DFT results

Calculations on rutile GeO2 (space group P42/mnm) (-0.8% uniaxial strain along [100]) with GGA-PBEsol yield a directional harmonic mean hole mass ⟨1/m<sub>h</sub>*⟩⁻¹ of 1.322 m0, an elastic strain energy of 0.369 meV/atom and an axial stress under uniaxial loading (tensile positive) of -1.344 GPa.
Calculations on cubic NbK<sub>2</sub>SbO<sub>6</sub> (space group Fm-3m) with AM05 (remark: doubtful) yield a directional harmonic mean hole mass ⟨1/m<sub>h</sub>*⟩⁻¹ of 1.415 m0.
With PBE+D3, we obtain for monoclinic AlGa<sub>3</sub>O<sub>6</sub> (space group Cm) (-3.6% uniaxial strain along [010]) (remark: doubtful) a directional harmonic mean hole mass ⟨1/m<sub>h</sub>*⟩⁻¹ of 3.717 m0.
Calculations on tetragonal WMoPb<sub>2</sub>O<sub>8</sub> (space group I-4) (-3% uniaxial strain along [110], other dimensions held) with GGA-PBEsol (remark: doubtful) yield a directional harmonic mean hole mass ⟨1/m<sub>h</sub>*⟩⁻¹ of 1.219 m0.